Computed values

fluorinated monoclinic HfO2(001), with 7.6 bridging F per nm², then modified (O replaced by 2 F: 0.9 per nm²), recoil ejection of HfF from the surface, kick along the outward normal to the group HfF as a whole, which has 3 Hf-O and 3 Hf-F bonds to the surface and whose Hf lies 1.70 Å below the highest atom, 1.06 nm² cell at 0 K
functional: HSE06 on r²SCAN geometries
remark: not checked against measurements
frozen-atom removal energy (to take neutral HfF far away with every atom frozen): 21.03 eV

Cl-passivated Si(111) (one Cl per top-layer Si) after substitution of F for Cl at 2.6 nm⁻², recoil ejection of SiF from the surface, SiF with 3 Si-Si bonds to the surface given a translational kick straight out along the normal, its Si starting 2.06 Å under the highest atom, in a 1.15 nm² cell at 0 K
functional: HSE06 on r²SCAN geometries
remark: the same calculation in r2SCAN missed its lab check on differences between elements' cohesive energies
frozen-atom removal energy (to take neutral SiF far away with every atom frozen): 6.27 eV